At the RPBE level, the (11-20) surface of CoPdNi (P3m1) (3.9 Å film) (remark: doubtful: it includes the strain energy of another functional's geometry) shows a γ$_{surf}$ of 1.8 J/m^2.
At the PET-OMat-S+D3(BJ) (machine-learned potential) level, YScAlInN4 (Pmm2) shows a cell volume per atom of 12 Å³ per atom.
According to DFT-r2SCAN, a neutral Hf vacancy in rhombohedral tetratantalum hafnium pentacarbide (R$\bar{3}$m, #166) (40-atom supercell) has a D(E) averaged from about 0.4 eV below to about 0.4 eV above E$_F$ of 0.265 states/eV per atom.
At the HSEsol level, Se substituting for Br in Th2N2BrCl (P21/m) (1 in 4) shows a calculated largest gap near E$_F$ of 2.676 eV, a calculated HOMO-LUMO gap of 0.410 eV, a total spin magnetic moment of the cell of 1 μB and a largest local magnetic moment (spin contribution) of 0.509 μB.
At the LAK level, monoclinic Sn$_2$Pb$_3$S$_5$ (C2/m, #12) shows a calculated band gap of 0.5 eV.
According to PBEsol+D3(BJ), a neutral Zn vacancy in zinc aluminate spinel (28-atom supercell) has a total spin magnetic moment of the cell of 2 μB and a largest local magnetic moment (spin contribution) of 0.451 μB.
According to DFT-PBEsol, orthorhombic ordered LiInTa$_{1.5}$Nb$_{0.5}$N$_4$ (C222, #21) has a mass per unit volume of 9.759 g/cm³, a nearest-neighbor distance averaged over all atoms of 2.147 Å, a lattice parameter a of 6.172 Å, a cell parameter along the b axis of 8.866 Å, a unit-cell parameter c of 6.164 Å and an average distance d$_{avg}$ from Ta to the 6 nearest atoms of 2.168 Å.
According to DFT-PBEsol, the (010) surface of YCN (C2/m) (3.7 Å film) has a conduction band minimum below the vacuum level of 4.2 eV.
According to DFT-PBEsol, the (110) surface of alpha-CsCl (Pm-3m) (11.5 Å film) has a γ$_{surf}$ of 0.2 J/m^2.
According to DFT (LDA), a neutral Sb vacancy in trigonal AlIn$_2$SbAs$_2$ (P3m1, #156) (24-atom supercell) (remark: doubtful: the moment doesn't fit the electron count, so bands are partly filled on this k-mesh) has a calculated HOMO-LUMO gap of 0.000 eV.
According to MACE-MPA-0+D3(BJ) (machine-learned potential), Sb at the Ge position in tetragonal ordered Ge$_{0.5}$Si$_{0.5}$O$_2$ (I4$_1$md, #109) (1/6 substitution) has a substitution energy E$_{sub}$ of 2.0 eV.
According to SCAN, Hg3Sb2S2Cl8 (C2/m) (remark: doubtful) has a hole effective mass m$_h$* harmonically averaged over directions of 2.451 m₀.
According to PBE+D3(BJ), a neutral O interstitial in trigonal ordered PtS$_{0.25}$SeTe$_{0.75}$ (P3m1, #156) (36-atom supercell) has a D(E) averaged from about 0.4 eV below to about 0.4 eV above E$_F$ of 0.309 states/eV per atom.
At the WC level, Fe at the Mg position in monoclinic MgSbF$_5$ (P2$_1$/c, #14) (1/4 substitution) shows a total spin magnetic moment of the cell of 4 μB and a largest local magnetic moment (spin contribution) of 3.662 μB.
At the DFT-PBEsol level, rhombohedral BiNbLi$_2$O$_6$ (R$\bar{3}$, #148) shows a hole effective mass m$_h$* harmonically averaged over directions of 2.125 m₀, a Hill shear modulus of 76.57 GPa, a Young's modulus E in the Hill approximation of 191.2 GPa, a C11 of 226.4 GPa and a C12 of 56.26 GPa.
According to DFT-PBE, orthorhombic NbLaPb$_2$S$_2$O$_4$ (Pmm2, #25) (remark: doubtful) has a hole effective mass m$_h$* harmonically averaged over directions of 0.968 m₀.
At the PET-OMAD-S (machine-learned potential) level, orthorhombic ordered Sc$_{0.6}$In$_{0.4}$N (Immm, #71) (remark: without LO-TO splitting) shows a highest phonon wavenumber at q = 0 (without LO–TO splitting) of 601 cm-1.
At the DFT (LDA) level, a neutral In self-interstitial in tetragonal Al$_2$InP$_3$ (I$\bar{4}$m2, #119) (30-atom supercell) shows a largest displacement of a host atom of 1.583 Å.
At the DFT-PBEsol level, a neutral O vacancy in tetragonal lithium indate (I4$_1$/amd, #141) (32-atom simulation cell, +1.2% equibiaxial strain parallel to (001)) shows an average outward displacement of the defect's nearest neighbors of 0.059 Å and a largest displacement of a host atom of 0.291 Å.
According to DFT-PBE, N at the O position in tetragonal silicon(IV) oxide (I4$_1$/amd, #141) (x_N = 25%) (remark: doubtful) has a calculated HOMO-LUMO gap of 0.328 eV.
At the DFT-PBE level, a neutral vanadium vacancy in trigonal vanadium disilicide (P3$_1$12, #151) (27-atom supercell) shows a D(E) averaged from about 0.4 eV below to about 0.4 eV above E$_F$ of 0.440 states/eV per atom.
At the vdW-DF-C09 level, the (100) face of tetragonal Ni$_2$SrGe$_2$ (I4/mmm, #139) (4.1 Å thin film) shows a workfunction of 3.4 eV.
At the DFT-r2SCAN level, a substitutional Ga impurity in BC8 carbon (1/32 substitution) (remark: doubtful) shows a substitution energy E$_{sub}$ of 6.3 eV.
At the SCAN level, the (111) face of cubic dimagnesium germanide (11.0 Å thin film) shows a conduction band minimum below the vacuum level of 2.6 eV.
According to DFT-PBEsol, a neutral Ta vacancy in rhombohedral TaZrC$_2$ (R$\bar{3}$m, #166) (pure-element reservoirs, 28-atom supercell) has a formation energy E$_f$ of 6.9 eV.
At the HSE06@PBE level, the (11$\bar{2}$0) face of trigonal ordered Cs$_{0.5}$K$_{0.5}$Br (P$\bar{3}$m1, #164) (9.4 Å thin film) shows a conduction band minimum below the vacuum level of 1.5 eV.
According to DFT-PBEsol, monoclinic In$_5$Au$_4$Ag (Pm, #6) has a D(E) averaged from about 0.4 eV below to about 0.4 eV above E$_F$ of 0.330 states/eV per atom.
At the DFT-r2SCAN level, the (001) face of monoclinic GaInS$_3$ (C2/m, #12) (14.0 Å thin film) shows a conduction band minimum below the vacuum level of 5.7 eV.
According to DFT (LDA), a neutral S vacancy in trigonal zirconium disulphide (P$\bar{3}$m1, #164) ((0001) biaxial strain ε = -4.5%, 27-atom cell, S-rich limit) (remark: doubtful: it includes the strain energy of another functional's geometry) has a formation energy E$_f$ of 3.0 eV.
At the PBEsol+D3(BJ) level, the (10$\bar{1}$0) face of trigonal Al$_3$Cu$_2$ (P$\bar{3}$m1, #164) (10.8 Å thin film) shows a D(E) averaged from about 0.2 eV below to about 0.2 eV above E$_F$ of 0.387 states/eV per atom.
At the DFT-PBEsol level, the (11$\bar{2}$0) face of trigonal Zn$_2$PI (P3m1, #156) (6.0 Å thin film) shows a nearest-neighbor distance averaged over all atoms of 2.357 Å, a film thickness (nucleus to nucleus) of 4.440 Å and a shortest interatomic contact of 2.227 Å.
According to DFT-PBE, monoclinic Zn$_3$CdMg$_2$O$_6$ (C2, #5) has an enthalpy of formation of -1.7 eV atom⁻¹.